Simulation summary

* tetragonal AlHf2NbO8 (I-4m2), -0.8% biaxial strain parallel to (001): HSE06 calculated band gap E_g 4.1 eV
* KBiSSe (R3m), R3m order with 50% unlike pairs: r²SCANh calculated band gap E_g 2.0 eV
* cubic Mn3FeRu12 (Im-3m): r2SCAN (remark: doubtful) calculated band gap E_g 0.0 eV
* trigonal SnPbMg2Se2Te2 (P3m1), -2% biaxial strain parallel to (0001): PBEsol calculated band gap E_g 0.7 eV
* orthorhombic Nb2W2CN2 (Imm2), same cell size and shape as Nb2Cr2CN2: HSE06 calculated band gap E_g 0.0 eV
* rhombohedral Cd2Hg2SeTe3 (R-3m): r2SCAN calculated band gap E_g 0.0 eV
* SnZnSe2, 2D slab: HSE06@PBE calculated band gap E_g 2.0 eV
* triclinic C6H6AlIO2 (P-1), pressure: 0.5 GPa: rev-vdW-DF2 calculated band gap E_g 3.0 eV
* tetragonal Sm4SbSe3 (I4/mmm), -3% biaxial strain parallel to (001): PBEsol calculated band gap E_g 0.0 eV
* tetragonal Li8Pb (I4/mmm): HSE06 calculated band gap E_g 0.0 eV
* tetragonal Sc2FeAl4Si2 (I4/mmm): vdW-DF-cx calculated band gap E_g 0.0 eV
* tetragonal Pd2Pt3Ni2 (I4mm): HISS calculated band gap E_g 0.0 eV
* rhombohedral In2Al5P6As (R3m), +1.5% biaxial strain parallel to (11-20): HSE06 calculated band gap E_g 1.9 eV
* orthorhombic Sr2Au3Ag4 (Fmmm), uniaxial [001] strain of -0.75%: optB88-vdW calculated band gap E_g 0.0 eV
* trigonal V2ReS4Se2 (P3m1), same cell size and shape as Ta2ReS4Se2: v2-sregTM calculated band gap E_g 0.0 eV
* AuSnBi (F-43m): rev-vdW-DF2 calculated band gap E_g 0.0 eV
* paramontroseite VO2 (Pnma): r2SCAN calculated band gap E_g 0.0 eV; vs expt.: VO2 (P21/c): band gap 0.6 eV
* SrPbW2O8 (I-4): PBE0 calculated band gap E_g 5.7 eV
* trigonal Hg3Mg5S7Se (P3m1), +1% biaxial strain parallel to (0001): PBE0@PBE calculated band gap E_g 2.2 eV
* trigonal Ag2Fe2TiSe6 (P-31m): PBEsol calculated band gap E_g 0.0 eV
* rhombohedral C3H12AlN (R3m), pressure: 3 GPa: HISS calculated band gap E_g 7.4 eV
* zirconium silicon telluride, 2D slab, uniaxial ε = +2% along the shortest lattice translation: PBEsol calculated band gap E_g 0.0 eV
* Hg2SiTe4 (Aem2): r2SCAN calculated band gap E_g 0.0 eV
* monoclinic LiGeBiSe3 (Cm): r2SCAN calculated band gap E_g 0.6 eV